{"compound": "NaPuF5", "space_group": "P-1", "method": "r2SCAN", "closest Pu–F contact distance [Å]": 2.10, "closest Na–F contact distance [Å]": 2.27}
{"compound": "AlCr2VS6", "space_group": "R3", "method": "r2SCAN", "closest Al–S contact distance [Å]": 2.38, "closest Cr–S contact distance [Å]": 2.39, "closest V–S contact distance [Å]": 2.42}
{"compound": "CaMg2CuAu4", "space_group": "R-3m", "method": "r2SCAN", "closest Cu–Au contact distance [Å]": 2.60, "closest Mg–Au contact distance [Å]": 2.73, "closest Ca–Au contact distance [Å]": 3.10}
{"compound": "Ca2AgAl", "space_group": "P4/mmm", "method": "r2SCAN", "closest Ca–Ag contact distance [Å]": 3.21, "closest Ca–Al contact distance [Å]": 3.21}
{"compound": "Cs2Li2SnCl6", "space_group": "C2/m", "method": "r2SCAN+rVV10", "closest Li–Cl contact distance [Å]": 2.23, "closest Sn–Cl contact distance [Å]": 2.82, "closest Cs–Cl contact distance [Å]": 3.47}
{"compound": "Re2SCl12", "space_group": "P21/m", "method": "r2SCAN+rVV10", "closest S–Cl contact distance [Å]": 2.00, "closest Re–Cl contact distance [Å]": 2.28}
{"compound": "Sn6GeF16", "space_group": "C2/c", "method": "r2SCAN+rVV10", "closest Ge–F contact distance [Å]": 1.80, "closest Sn–F contact distance [Å]": 2.07}
{"compound": "La3Cu3Ga8", "space_group": "Immm", "method": "r2SCAN", "closest Cu–Ga contact distance [Å]": 2.55, "closest La–Ga contact distance [Å]": 3.10}
{"compound": "BaMgRuP", "space_group": "P4/nmm", "method": "r2SCAN+rVV10", "closest Ru–P contact distance [Å]": 2.33, "closest Mg–Mg contact distance [Å]": 2.87, "closest Ba–P contact distance [Å]": 3.34}
{"compound": "LaPtSn2", "space_group": "P2_1/m", "method": "r2SCAN", "closest Pt–Sn contact distance [Å]": 2.63, "closest La–Sn contact distance [Å]": 3.32}
{"compound": "Cs3Ge2I4Cl3", "space_group": "Imm2", "method": "r2SCAN+rVV10", "closest Ge–Cl contact distance [Å]": 2.66, "closest Ge–I contact distance [Å]": 2.83, "closest Cs–Cl contact distance [Å]": 3.67, "closest Cs–I contact distance [Å]": 3.77}
{"compound": "KRhO2", "space_group": "P63/mmc", "method": "r2SCAN", "closest Rh–O contact distance [Å]": 2.08, "closest K–O contact distance [Å]": 2.63}
{"compound": "K4CrS4", "space_group": "P4_2/nmc", "method": "r2SCAN+rVV10", "closest Cr–S contact distance [Å]": 2.19, "closest K–S contact distance [Å]": 3.20}
{"compound": "KMg4Sb3", "space_group": "P4/mmm", "method": "r2SCAN+rVV10", "closest Mg–Sb contact distance [Å]": 2.81, "closest K–Sb contact distance [Å]": 3.92}
{"compound": "NiAu3", "space_group": "P4/mmm", "method": "r2SCAN", "closest Ni–Au contact distance [Å]": 2.63, "closest Au–Au contact distance [Å]": 2.91}
{"compound": "MgIn2TiO6", "space_group": "R3", "method": "r2SCAN", "closest Ti–O contact distance [Å]": 1.90, "closest Mg–O contact distance [Å]": 2.02, "closest In–O contact distance [Å]": 2.09}
{"compound": "Sc(NH3)3Cl3", "space_group": "P-1", "method": "r2SCAN+rVV10", "closest N–H contact distance [Å]": 1.02, "closest Sc–N contact distance [Å]": 2.26, "closest H–Cl contact distance [Å]": 2.35}
{"compound": "MgAgBi", "space_group": "R3m", "method": "r2SCAN+rVV10", "closest Mg–Ag contact distance [Å]": 2.84, "closest Ag–Bi contact distance [Å]": 2.90, "closest Mg–Bi contact distance [Å]": 2.94}
{"compound": "Fr2LiNbSe4", "space_group": "Fddd", "method": "r2SCAN+rVV10", "closest Nb–Se contact distance [Å]": 2.40, "closest Li–Se contact distance [Å]": 2.56, "closest Fr–Se contact distance [Å]": 3.75}
{"compound": "Y3Ni3Ga", "space_group": "Cmcm", "method": "r2SCAN", "closest Ni–Ni contact distance [Å]": 2.45, "closest Ni–Ga contact distance [Å]": 2.47, "closest Y–Ni contact distance [Å]": 2.84}
{"compound": "Na3Sb(BO3)(PO4)", "space_group": "P2_1/m", "method": "r2SCAN", "closest B–O contact distance [Å]": 1.33, "closest P–O contact distance [Å]": 1.50, "closest Sb–O contact distance [Å]": 2.02, "closest Na–O contact distance [Å]": 2.29}
{"compound": "SrZrO2S", "space_group": "P4mm", "method": "r2SCAN", "closest Zr–O contact distance [Å]": 2.07, "closest Zr–S contact distance [Å]": 2.46, "closest Sr–O contact distance [Å]": 2.56}
{"compound": "PdV4S8", "space_group": "I-4m2", "method": "r2SCAN", "closest V–S contact distance [Å]": 2.31, "closest Pd–S contact distance [Å]": 2.32}
{"compound": "ScRhPdSb", "space_group": "F-43m", "method": "r2SCAN", "closest Rh–Sb contact distance [Å]": 2.81, "closest Sc–Pd contact distance [Å]": 2.81, "closest Sc–Rh contact distance [Å]": 2.81}
{"compound": "Zr2In", "space_group": "C2/m", "method": "r2SCAN", "closest Zr–Zr contact distance [Å]": 3.08, "closest Zr–In contact distance [Å]": 3.09}
{"compound": "Ti3RhC", "space_group": "Cmcm", "method": "r2SCAN", "closest Ti–C contact distance [Å]": 2.11, "closest Ti–Rh contact distance [Å]": 2.63}
{"compound": "RhPd3Pt4", "space_group": "I4/mmm", "method": "r2SCAN", "closest Pd–Pt contact distance [Å]": 2.75, "closest Rh–Pt contact distance [Å]": 2.75, "closest Pd–Pd contact distance [Å]": 2.76}
{"compound": "Cs2LiInAs2", "space_group": "Ibam", "method": "r2SCAN+rVV10", "closest In–As contact distance [Å]": 2.71, "closest Li–As contact distance [Å]": 2.81, "closest Cs–As contact distance [Å]": 3.59}
{"compound": "Zr5Ti4Ir4", "space_group": "I4/m", "method": "r2SCAN", "closest Ti–Ir contact distance [Å]": 2.56, "closest Zr–Ir contact distance [Å]": 2.70}
{"compound": "Sc3Co2Ge3", "space_group": "Cmcm", "method": "r2SCAN", "closest Co–Ge contact distance [Å]": 2.31, "closest Sc–Ge contact distance [Å]": 2.73}
{"compound": "Ni3As2Se2", "space_group": "C2/m", "method": "r2SCAN", "closest Ni–Se contact distance [Å]": 2.37, "closest Ni–As contact distance [Å]": 2.39}
{"compound": "Sr2Pd4Ge3Sb", "space_group": "P-4m2", "method": "r2SCAN", "closest Pd–Ge contact distance [Å]": 2.52, "closest Pd–Sb contact distance [Å]": 2.67, "closest Sr–Pd contact distance [Å]": 3.37}